First-principles data

Q: What does transition-state theory on rev-vdW-DF2//r²SCAN+rVV10 give for the reaction Mo(MeCp)(CO)2(NO) → Mo(MeCp)(CO)(NO)* + CO (Mo(MeCp)(CO)2(NO) = dicarbonyl(methylcyclopentadienyl)(nitrosyl)molybdenum) at a full inhibitor layer of acetic acid (bound by AcOH + OH* → C2H3O2* + H2O; 5.4 per nm²), less one molecule per cell, on amorphous Al2O3 surface with an OH density of 7.2 nm⁻² (1.11 nm² periodic slab, gas held at 10 Pa) (remark: not checked against measurements; one patch of a glass that a learned potential made; the reference layer relaxed to a lower form; the slab has a lower form; with estimated vibrations)?
A: The log10 of the rate constant of the reaction from the adsorbed state in s⁻¹ (250 °C) is -19.4.

Q: What does transition-state theory on ωB97M-V//r²SCAN+rVV10 give for the reaction O-H* + HfCpCl3 → O-HfCl3* + CpH (HfCpCl3 = trichloro(cyclopentadienyl)hafnium) at a full inhibitor layer of (dimethylamino)trimethylsilane (bound by SiMe3(NMe2) + H* → SiC3H9* + C2H7N; 2.8 per nm²) on amorphous SiO2 with 4.1 OH per nm² (1.45 nm² cell, gas at 10 Pa) (remark: not checked against measurements; a higher saddle may lie on the way; one patch of a glass that a learned potential made; the slab has a lower form; with estimated vibrations)?
A: The log10 of the rate constant of the reaction from the adsorbed state in s⁻¹ (250 °C) is -15.7.

Task: estimate the transition-state theory on HSE06-D3(BJ)//r²SCAN+rVV10 result for the reaction N-H* + MoOF4 → N-MoF4(OH)* on NH2/NH-terminated amorphous Si3N4 (4.3 NH2/nm², 4.3 NH/nm²) (1.16 nm² periodic slab, gas held at 10 Pa) (remark: r2SCAN+rVV10 missed its lab check on sticking probabilities; a higher saddle may lie on the way; an electron probably moves on adsorption; its edge-sharing tetrahedra may be unusually reactive; one patch of a glass that a learned potential made; the saddle may be that of another motion; the slab has a lower form; with estimated vibrations).
Answer: log10 of the rate constant of the reaction from the adsorbed state in s⁻¹ (250 °C) -0.9

Q: What does transition-state theory on rev-vdW-DF2//r²SCAN+rVV10 give for the reaction HfCp(OMe)3 → Hf(C5H5)(OMe)2* + OMe* (HfCp(OMe)3 = (cyclopentadienyl)trimethoxohafnium) at a full inhibitor layer of acetic acid (bound by AcOH → C2H3O2* + ½ H2; 7.4 per nm²), less one molecule per cell, on bare W(110) (1.48 nm² cell, gas at 10 Pa) (remark: not checked against measurements; from a constrained structure, not a true saddle; the inhibitors move aside, over an unknown barrier; with estimated vibrations)?
A: The log10 of the rate constant of the reaction from the adsorbed state in s⁻¹ (250 °C) is -26.6.

Task: estimate the transition-state theory on HSE06-D3(BJ)//r²SCAN+rVV10 result for the reaction O-H* + Mo(C6H6)2 → O-Mo(C6H6)(C6H6·H)* on Cu2O(100) with 5.6 bridging OH per nm² (a model of copper's native oxide) (1.43 nm² cell, gas at 10 Pa) (remark: r2SCAN+rVV10 missed its lab check on sticking probabilities; a lower path may exist; with estimated vibrations).
Answer: log10 of the rate constant of the reaction from the adsorbed state in s⁻¹ (250 °C) -3.0

Q: What does transition-state theory on HSE06-D3(BJ)//r²SCAN+rVV10 give for the reaction MoO2Cl2 → MoO2Cl* + Cl* at a full inhibitor layer of butylphosphonic acid (bound by BuPO3H2 + OH* → PC4H10O3* + H2O; 3.3 per nm²) on amorphous HfO2 surface with an OH density of 6.7 nm⁻² (1.19 nm² periodic slab, gas held at 10 Pa) (remark: not checked against measurements; an unconfirmed saddle; one patch of a glass that a learned potential made; with estimated vibrations)?
A: The log10 of the rate constant of the reaction from the adsorbed state in s⁻¹ (400 °C) is 8.6.

Q: What does transition-state theory on optB88-vdW//r²SCAN+rVV10 give for the reaction Mo(C6H6)2 → C12H11Mo* + H* (by C-H scission, on the surface's metal atoms) at a full inhibitor layer of butanethiol (bound by BuSH → C4H9S* + ½ H2; 5.6 per nm²) on bare TiN(100) slab (1.78 nm² periodic slab, gas held at 10 Pa) (remark: not checked against measurements; from a constrained structure, not a true saddle; its electronic state is in doubt; the inhibitors move aside, over an unknown barrier; the reference layer relaxed to a lower form; with estimated vibrations)?
A: The log10 of the rate constant of the reaction from the adsorbed state in s⁻¹ (250 °C) is -54.5.

Task: estimate the transition-state theory on rev-vdW-DF2//r²SCAN+rVV10 result for the reaction Ru(tmm)(CO)3 → Ru(tmm)(CO)2* + CO* (Ru(tmm)(CO)3 = tricarbonyl(trimethylenemethane)ruthenium) at a full inhibitor layer of methanethiol (bound by MeSH → CH3S* + ½ H2; 6.3 per nm²), less one molecule per cell, on clean Ru(0001) surface (1.57 nm² periodic slab, gas held at 10 Pa) (remark: not checked against measurements; from a constrained structure, not a true saddle; the inhibitors move aside, over an unknown barrier; the top may be a constrained point on the way into the layer; with estimated vibrations).
Answer: log10 of the rate constant of the reaction from the adsorbed state in s⁻¹ (250 °C) -1.7

Task: estimate the transition-state theory on rev-vdW-DF2//r²SCAN+rVV10 result for the reaction [C4H9O3P]H* + Ru(EtCp)2 → [C4H9O3P]Ru(EtCp)* + EtCpH (Ru(EtCp)2 = bis(ethylcyclopentadienyl)ruthenium) at a full inhibitor layer of butylphosphonic acid (bound by BuPO3H2 → PC4H10O3* + ½ H2; 5.9 per nm²), less one molecule per cell, on clean Mo(110) surface (1.54 nm² periodic slab, gas held at 10 Pa) (remark: not checked against measurements; from a constrained structure, not a true saddle; the reference layer relaxed to a lower form; with estimated vibrations).
Answer: log10 of the rate constant of the reaction from the adsorbed state in s⁻¹ (250 °C) -50.6